Relaxed structures from a DFT study of the aqueous cleavage of the Si-O bond of Si(CH3)F2-OSiH3 (a cluster model of a low-k organosilicate) by H3PO4; 3 further explicit waters

They can include metastable forms and fragments. Learned potentials proposed many of the starting structures.

The reactants' complex (1 C, 2 F, 15 H, 8 O, 1 P and 2 Si atoms, singlet), relaxed in B3LYP-D4 in a continuum of water:
29
pbc="F F F"
C -0.286 2.338 -0.208
Si -1.733 1.394 -0.783
F -3.019 2.358 -0.915
F -1.554 0.837 -2.282
O -2.161 0.159 0.176
Si -3.008 -1.281 0.167
O 1.81 -3.202 -0.946
P 1.467 -1.982 -0.184
O 2.773 -1.272 0.339
O 0.549 -2.325 1.05
O 0.632 -0.901 -0.964
O -0.256 -0.172 2.37
O 1.813 0.475 -2.838
O 2.3 0.77 1.878
H 0.607 1.699 -0.205
H -0.46 2.711 0.813
H -0.108 3.199 -0.872
H -4.433 -0.994 -0.111
H -2.451 -2.167 -0.877
H -2.847 -1.877 1.508
H 1.116 -0.402 -1.698
H 2.622 -0.444 0.911
H 0.244 -1.542 1.6
H -1 0.14 1.821
H -0.61 -0.278 3.267
H 2.779 0.383 -2.804
H 1.566 0.171 -3.726
H 2.289 1.613 1.4
H 1.36 0.591 2.113

The products' complex (1 C, 2 F, 15 H, 8 O, 1 P and 2 Si atoms, singlet), relaxed in B3LYP-D4 in a continuum of water:
29
pbc="F F F"
C 1.009 -2.789 -0.569
Si -0.509 -1.806 -0.754
F -0.371 -0.679 -1.887
F -1.762 -2.69 -1.219
O 2.116 1.112 -0.222
Si 2.55 1 -1.818
O -0.388 1.371 0.682
P -0.858 0.231 1.525
O -2.241 0.419 2.195
O 0.075 -0.148 2.705
O -0.994 -1.072 0.621
O -4.061 1.111 0.569
O -2.271 1.969 -1.281
O 2.515 -0.386 2.019
H 1.29 -3.257 -1.525
H 1.832 -2.141 -0.233
H 0.854 -3.578 0.184
H 3.904 1.589 -1.944
H 1.589 1.745 -2.666
H 2.603 -0.416 -2.254
H 1.171 1.279 0.036
H -3.016 0.715 1.563
H 1.081 -0.246 2.468
H -3.513 1.459 -0.185
H -4.59 1.863 0.879
H -1.513 1.798 -0.677
H -2.153 1.342 -2.011
H 3.123 0.069 2.622
H 2.53 0.137 1.178

An intermediate (1 C, 2 F, 15 H, 8 O, 1 P and 2 Si atoms, singlet), relaxed in B3LYP-D4 in a continuum of water:
29
pbc="F F F"
C 2.604 0.455 -1.422
Si 1.32 0.903 -0.164
F 1.444 0.374 1.399
F 2.02 2.382 0.319
O -0.113 1.646 -0.593
Si -0.882 2.996 -0.01
O -1.607 -1.377 -1.832
P -0.877 -1.44 -0.469
O -0.762 -2.962 -0.17
O -1.828 -0.772 0.581
O 0.485 -0.786 -0.495
O -1.136 0.802 -3.058
O -0.609 -0.731 2.891
O -0.257 -3.43 2.296
H 3.122 -0.467 -1.115
H 2.12 0.244 -2.388
H 3.349 1.251 -1.56
H -2.281 2.919 -0.487
H -0.255 4.234 -0.528
H -0.855 2.999 1.471
H -1.437 -0.522 -2.391
H -0.528 -3.2 0.806
H -1.45 -0.707 1.517
H -0.454 0.71 -3.743
H -0.692 1.248 -2.304
H -0.971 -0.295 3.679
H 0.192 -0.232 2.637
H -0.321 -2.526 2.681
H 0.657 -3.717 2.455

An intermediate (1 C, 2 F, 15 H, 8 O, 1 P and 2 Si atoms, singlet), relaxed in B3LYP-D4 in a continuum of water:
29
pbc="F F F"
C 2.838 0.605 -0.34
Si 1.179 0.262 0.385
F 0.457 1.318 1.396
F 1.648 -0.717 1.677
O 0.371 1.492 -1.009
Si -0.411 2.964 -0.768
O -1.331 -1.538 -2.188
P -1.179 -1.427 -0.719
O -1.334 -2.824 -0.013
O -2.221 -0.433 -0.108
O 0.244 -0.937 -0.286
O 0.2 0.428 -3.33
O -0.388 -2.489 2.447
O -2.272 -0.455 2.461
H 2.825 0.403 -1.422
H 3.084 1.671 -0.209
H 3.623 -0.002 0.131
H -1.661 2.763 -0.005
H -0.711 3.489 -2.118
H 0.502 3.872 -0.045
H 1.042 0.069 -3.651
H -0.998 -2.831 0.936
H -2.264 -0.397 0.917
H -0.344 -0.358 -3.075
H 0.363 1.102 -1.961
H -0.221 -3.196 3.09
H 0.46 -2.016 2.324
H -1.885 0.351 2.838
H -1.617 -1.169 2.644

A reactant or product on its own (1 C, 2 F, 5 H, 4 O, 1 P and 1 Si atoms, singlet), relaxed in B3LYP-D4 in a continuum of water:
14
pbc="F F F"
C 1.512 1.502 0.742
Si 0.976 -0.212 1.012
F 2.189 -1.203 1.342
F -0.024 -0.354 2.257
O 0.231 -0.911 -0.273
P -0.959 -0.788 -1.293
O -0.548 -0.744 -2.701
O -1.884 -2.038 -1.033
O -1.692 0.494 -0.727
H 2.011 1.895 1.641
H 2.215 1.547 -0.105
H 0.641 2.135 0.512
H -2.22 -2.144 -0.125
H -2.448 0.82 -1.249
